Calculated properties

With r2SCAN+rVV10, we obtain for CsAsCl6 (C2/c) an electron effective mass m* of 2.10 m0.
Calculations on BeCdSi2P4 (I-4) with r2SCAN yield an electron effective mass m* of 0.46 m0.
With r2SCAN, we obtain for tetragonal K<sub>2</sub>AcReN<sub>4</sub> (I-4) an electron effective mass m* of 0.86 m0.
With r2SCAN, we obtain for tetragonal Mg<sub>3</sub>(SO<sub>4</sub>)<sub>2</sub>(OH)<sub>2</sub> (P4<sub>3</sub>2<sub>1</sub>2) an electron effective mass m* of 0.51 m0.
With r2SCAN+U+rVV10, we obtain for triclinic C<sub>2</sub>H<sub>14</sub>F<sub>4</sub>N<sub>2</sub>O<sub>2</sub>V (P-1) an electron effective mass m* of 41.00 m0.
Calculations on triclinic C<sub>13</sub>H<sub>16</sub>N<sub>4</sub>O<sub>7</sub> (P-1) with r2SCAN+rVV10 yield an electron effective mass m* of 23.00 m0.
Calculations on cubic PaON (F-43m) with r2SCAN yield an electron effective mass m* of 1.50 m0.
With r2SCAN+U, we obtain for triclinic Co<sub>3</sub>OF<sub>5</sub> (P-1) an electron effective mass m* of 7.80 m0.
Calculations on Li3MnO4 (Pmn21) with r2SCAN+U yield an electron effective mass m* of 3.40 m0.
Calculations on C14H18N2S6 (P-1) with r2SCAN+rVV10 yield an electron effective mass m* of 5.10 m0.
Calculations on trigonal KRuInH<sub>6</sub> (P312) with r2SCAN yield an electron effective mass m* of 0.82 m0.
Calculations on trigonal PbYIO<sub>6</sub> (P-31c) with r2SCAN yield an electron effective mass m* of 0.73 m0.
With r2SCAN+rVV10, we obtain for Ba2BiMnS5 (Cmc21) an electron effective mass m* of 1.60 m0.
Calculations on Bi2CeCs3S6 (C2/m) with r2SCAN+rVV10 yield an electron effective mass m* of 0.88 m0.
Calculations on orthorhombic PbCuTe<sub>2</sub>O<sub>7</sub> (Pbcm) with r2SCAN yield an electron effective mass m* of 1.60 m0.
With r2SCAN+rVV10, we obtain for UCr2K2Se6 (C2/m) an electron effective mass m* of 1.10 m0.
Calculations on trigonal MgMnSnF<sub>6</sub> (P312) with r2SCAN+U yield an electron effective mass m* of 0.69 m0.
Calculations on Rb3NpSb3Se8 (R-3m) with r2SCAN+rVV10 yield an electron effective mass m* of 7.70 m0.
With r2SCAN+rVV10, we obtain for ZnIn2Te4 (I-42m) an electron effective mass m* of 0.20 m0.
With r2SCAN+rVV10, we obtain for monoclinic KMgSbTe<sub>3</sub> (P2<sub>1</sub>/m) an electron effective mass m* of 0.26 m0.
Calculations on triclinic C<sub>21</sub>H<sub>14</sub>N<sub>2</sub>OS (P-1) with r2SCAN+rVV10 yield an electron effective mass m* of 8.30 m0.
With r2SCAN+U, we obtain for orthorhombic Sr<sub>4</sub>CoHfO<sub>8</sub> (Cmmm) an electron effective mass m* of 47.00 m0.
With r2SCAN+rVV10, we obtain for Ag2BeCl4 (I-42m) an electron effective mass m* of 0.41 m0.
Calculations on RbTlSnI4 (I4mm) with r2SCAN+rVV10 yield an electron effective mass m* of 0.21 m0.
With r2SCAN, we obtain for orthorhombic TlV<sub>2</sub>SbO<sub>8</sub> (Pnma) an electron effective mass m* of 3.30 m0.
Calculations on monoclinic KUCl<sub>6</sub> (C2) with r2SCAN+U yield an electron effective mass m* of 32.00 m0.
Calculations on trigonal strontium metavanadate (P-31m) with r2SCAN yield an electron effective mass m* of 1.80 m0.
With r2SCAN, we obtain for rhombohedral K<sub>2</sub>Sn(NH<sub>2</sub>)<sub>6</sub> (R-3) an electron effective mass m* of 0.46 m0.
With r2SCAN+rVV10, we obtain for monoclinic Rb<sub>3</sub>Dy<sub>2</sub>ErS<sub>6</sub> (C2/m) an electron effective mass m* of 0.53 m0.
With r2SCAN+rVV10, we obtain for triclinic C<sub>15</sub>H<sub>10</sub>F<sub>3</sub>N<sub>5</sub>O<sub>2</sub> (P-1) an electron effective mass m* of 4.90 m0.
With r2SCAN+U, we obtain for orthorhombic Li<sub>2</sub>NiO<sub>2</sub> (Immm) an electron effective mass m* of 1.50 m0.
Calculations on monoclinic Ag<sub>3</sub>GeP<sub>7</sub> (P2<sub>1</sub>/m) with r2SCAN yield an electron effective mass m* of 0.41 m0.